{"compound": "an antiparallel bilayer of CdBr2 in AbC AcB stacking", "system": "sites lettered from the bottom, anions in capitals", "method": "rev-vdW-DF2", "remark": "not checked against measurements", "VBM relative to the vacuum level above [eV]": -7.314, "CBM vs. vacuum (top surface) [eV]": -4.406}